Calculated properties

The Sr–H complex (Sr(Hf)–H(i)) in HfZrO4 (Pc) (polar orthorhombic phase, Hf and Zr in alternate (001) planes, charge -3, C1 symmetry) was studied in RPBE at r2SCAN's lattice, where its d(H–Zr) at the defect equals 2.008 angstrom.